DFT results

Formula  Space group  Method  Real part of the relative permittivity at 633 nm  ε″(633 nm)
La<sub>2</sub>Ni<sub>3</sub>Zn  Fmmm  r2SCAN  -2.7  24
Sr<sub>3</sub>LaMg<sub>8</sub>  R3m  r2SCAN  -13  8.8